Calculated properties

Q: What does SCAN+rVV10 give for a SbAlTe3(100) slab (#2) (8.1 Å thick)?
A: The EA is 4.16 eV.

Task: estimate the PBEsol+SOC result for an ordered GaP0.5As0.5(100) slab (#29) (10.2 Å thick).
Answer: EA 4.14 eV

Task: estimate the HSEsol result for a Ca2Mg6Y(10-10) slab (#191) (7.9 Å thick) (remark: doubtful: it includes the strain energy of another functional's geometry).
Answer: specific surface energy 0.73 J m⁻²

Q: What does r²SCAN+D3(BJ) give for As_{O} in scrutinyite-type tin dioxide (1 in every 16 substituted)?
A: The substitutional energy is 7.26 eV.

Q: What does PBEsol give for Cu_{V} in spinel ZnV2O4 (1 in every 8 substituted) (remark: not the ground state)?
A: The electronic DOS in a window of about ±0.4 eV centered on the Fermi energy is 0.601 states/eV per atom, the spin polarization P close to the Fermi level is 82.14 %, the total magnetization of the cell is 11.98 Bohr magnetons and the maximum local spin moment is 1.511 Bohr magnetons.

Q: What does r2SCAN give for Au_{Ag} in LaAg3Al2 (#191) (11.1% Au-doped)?
A: The electronic DOS in a window of about ±0.4 eV centered on the Fermi energy is 0.519 states/eV per atom.

Task: estimate the PBEsol result for a neutral O interstitial in AlB2-type HfB2 (P6/mmm) (24-atom cell).
Answer: electronic DOS in a window of about ±0.4 eV centered on the Fermi energy 0.150 states/eV per atom

Q: What does r2SCAN give for neutral V_{Y} in Mg3Y3CuGe2 (#189) (27 atoms/cell)?
A: The average nearest-neighbor outward relaxation at the defect site is -0.031 Å and the largest atomic shift in the host crystal is 0.279 Å.